Computed values

PBE0-D3(BJ) on r²SCAN+rVV10 geometries gives the reaction Si-C + H2S → Si-SH + H-C of one molecule with one Si-C bond in a-SiCN:H with 39 at.% H (modeled as Si36N22C28H54) (at one 1.9 Å bond picked as typical, with the attacked Si bonded to 1 N and 3 C, and the leaving C to 1 H and 3 Si at angles of 104°, 110° and 121° to the bond) (remark: not checked against measurements; the glass is a bond-switching model) an initial-state energy (molecule next to the bond) referenced to the free gas and the bare glass of 0.74 eV. r²SCAN on r²SCAN+rVV10 geometries gives the reaction Si-O + HBr → Si-Br + H-O of one molecule with one Si-O bond in Si27C18O45H54 model of organosilicate glass (SiCOH) with a methyl-to-silicon ratio of 2:3 (at one 1.61 Å bond picked as typical, with the attacked Si bonded to 4 O, and the leaving O to 2 Si at an angle of 145° to the bond) (remark: not checked against measurements; the glass is a bond-switching model) an initial-state energy (molecule next to the bond) referenced to the free gas and the bare glass of -0.20 eV. r²SCAN on r²SCAN+rVV10 geometries gives the reaction P-O + HF → P-F + H-O of one molecule with one P-O bond in borophosphosilicate glass (Si28B6P4O75, B:P:Si = 3:2:14) (at one 1.57 Å bond picked for a low transition state and for a low product, with the attacked P bonded to 4 O, and the leaving O to 1 P and 1 Si at an angle of 151° to the bond) (remark: not checked against measurements; the glass is a bond-switching model) an initial-state energy (molecule next to the bond) referenced to the free gas and the bare glass of -0.56 eV. PBE0-D3(BJ) on r²SCAN+rVV10 geometries gives the reaction Si-H + HF → Si-F + H2 of one molecule with one Si-H bond in hydrogenated amorphous silicon nitride (a-SiN:H, 20 at.% H, Si44N62H26 supercell) (at one 1.48 Å bond picked for a low transition state, with the attacked Si bonded to H at 1.48, N at 1.69, N at 1.72 and N at 1.78 Å, and the leaving H to 1 Si) (remark: not checked against measurements; the glass is a bond-switching model) an initial-state energy (molecule next to the bond) referenced to the free gas and the bare glass of -0.80 eV. r²SCAN+rVV10 predicts that the reaction Si-C + HF → Si-F + H-C of one molecule with one Si-C bond in a-SiC:H with 42 at.% H (modeled as Si40C44H60) (at one 1.92 Å bond picked as typical, with the attacked Si bonded to 4 C, and the leaving C to 2 H and 2 Si at angles of 103°, 109° and 120° to the bond) (remark: not checked against measurements; the glass is a bond-switching model) has an initial-state energy (molecule next to the bond) referenced to the free gas and the bare glass of 0.40 eV. PBE0-D3(BJ) on r²SCAN+rVV10 geometries gives the reaction Si-N + H2O → Si-OH + H-N of one molecule with one Si-N bond in amorphous SiBCN with 8% H (modelled as Si28B24N54C8H10) (at one 1.71 Å bond picked as typical, with the attacked Si bonded to 3 N and 1 C, and the leaving N to 1 H and 2 Si at angles of 114° and 128° to the bond) (remark: not checked against measurements; the glass is a bond-switching model; this glass's gap and easiest reactions may be those of defects) an initial-state energy (molecule next to the bond) referenced to the free gas and the bare glass of -0.62 eV.